Simulation summary

gas-phase conversion of RhCl(PF₃)₂ to Rh(NH₂NH)(PF₃)₂ via protonolysis by N₂H₄ with release of HCl by r²SCAN-D4//ωB97X-D3(BJ) (remark: the same calculation in ωB97M-V missed its lab check on transition metals' reaction enthalpies) → enthalpy change from reactants to products at 298 K -16.5 kJ/mol